Calculated properties

Within DFT (r2SCAN), the mixed-type threading dislocation with Burgers vector a+c in InN (indium(III) nitride) (P6_3mc) (Burgers vector 1/3⟨11-23⟩, line along [0001], glide plane (1-100), core structure: 5/7 ring, dipole array with cores 21 Å apart) (remark: not checked against measurements) is found to have a min. ΔV_Voronoi/V_bulk at the core of -9.9 % and an upper limit of the per-atom Voronoi volume change with respect to the perfect crystal, core region of 12.1 %.

Within DFT (r2SCAN), the vacancy Frank partial in GaP (gallium(III) phosphide) (F-43m) (Burgers vector 1/3⟨111⟩, line along ⟨110⟩, fault plane (111), core structure: 5/7 ring, with every atom fourfold, dipole array with cores 16 Å apart) (remark: not checked against measurements) is found to have a (ΔV/V_bulk)_min of the atomic Voronoi cells at the P core of -10.3 % and a max[(V_Voronoi − V_bulk)/V_bulk] over atoms at the P core of 9.7 %.